Simulation summary

formula; space group; method; photon energy hν at the 1 per micron onset of direct absorption [eV]; computed onset–gap separation (E_onset − E_gap) [eV]; photon energy hν at the 10 per micron onset of direct absorption [eV]; 589 nm absorption coefficient due to k-conserving transitions [per μm]; ideal PCE at 0.5 μm absorber thickness (direct transitions only) [%]
MgCoMnF6; P-31c; r²SCAN+U shifted to the HSE06 gap; 6.03; 1.10; 8.48; 0.00; 0.0
C7H4AgNO5; No. 14; r²SCAN+rVV10 shifted to the HSE06 gap; 3.22; 0.34; 3.27; 0.00; 2.4
ZnSbF5; P21/c; r²SCAN shifted to the HSE06 gap; 5.86; 0.64; 6.09; 0.00; 0.0
Rb2KAt3; P-3m1; r²SCAN+rVV10 shifted to the HSE06 gap; 3.95; 0.02; 4.80; 0.00; 0.0
K3SiH7; C2/m; r²SCAN shifted to the HSE06 gap; 4.57; 1.07; 4.83; 0.00; 0.0
CsRb3Au6S5; No. 157; r²SCAN+rVV10 shifted to the HSE06 gap; 3.22; 0.22; 3.76; 0.00; 2.7
PbHf3O8; No. 3; r²SCAN shifted to the HSE06 gap; 4.03; 0.08; 4.35; 0.00; 0.0
EuMg(CO3)2; No. 148; r²SCAN shifted to the HSE06 gap; 3.41; 0.09; 3.89; 0.00; 1.6
adamite-type Zn2(PO4)(OH); -; r²SCAN shifted to the HSE06 gap; 5.95; 0.79; 7.28; 0.00; 0.0
LiPb2BrCl4; C2/m; r²SCAN shifted to the HSE06 gap+SOC; 3.37; 0.07; 3.69; 0.00; 1.8
C6H8CdI2N4; No. 15; r²SCAN+rVV10 shifted to the HSE06 gap; 5.07; 0.64; 5.23; 0.00; 0.0
Cs2HfCl4F2; C2/m; r²SCAN+rVV10 shifted to the HSE06 gap; 5.99; 0.28; 6.05; 0.00; 0.0